Calculated properties

When MoN (P63/mmc) is calculated with PBEsol, the lattice constant a is 2.830 Å and the lattice constant c is 11.29 Å.
We ran EAM (force field) on tetragonal MoCo<sub>3</sub>Al<sub>2</sub> (P4/mmm) (remark: doubtful: it relaxed to a cell whose proportions differ from the given one's by over 8%) and found that its volume is 13.8 Å³/atom.